Calculated properties

Zr3MoC4 [C2/m], (010) surface, 6.5 Å film; r2SCAN+rVV10; computed VBM–CBM gap: 0.00 eV
PdPt4 [C2/m, monoclinic], (100) face, 12.0 Å film; PW91; electron work function: 5.41 eV
BiSb3Se4Te2, neutral Bi on the Se site (site 2 of 4) in a sheet, 20-atom cell; DFT-LDA (remark: doubtful); electron work function: 5.12 eV
AlCu, film, in (10-10) orientation,, about 7 Å thick ({211} on the underlying cubic axes), with Ag for the outermost Cu; GGA-PBEsol; mean distance to the closest neighbouring atom: 2.499 Å; out-of-plane distance between the outermost atoms: 6.990 Å; substituent–host nearest-neighbor distance in the film: 2.585 Å
MoW7 [P-4m2, tetragonal], neutral W on the Mo site, 32-atom cell, Mo-rich; PET-MAD-S 1.6 (machine-learned potential); formation energy E_f: -0.16 eV
HfRe2S3Se3, freestanding sheet; GGA-PBE (remark: doubtful: the cell and its end members may not have kept one structure); mixing energy relative to isostructural HfSSe and ReSSe sheets: -228.5 meV per atom
CsI6RbSn [F-43m, cubic], neutral Cs on the Rb site, 36-atom cell, from the pure elements; MACE-MPA-0+D3(BJ) (machine-learned potential); formation energy E_f: -0.26 eV
2H-tin(IV) sulfide [P-3m1, trigonal], freestanding sheet, 2 layers; rev-vdW-DF2; ionization potential (IP): 6.90 eV [experimental value: SnS2 (P-3m1): ionisation energy = 6.44 eV (single crystal, 300 K, slight surface contamination, possible band bending, XPS)]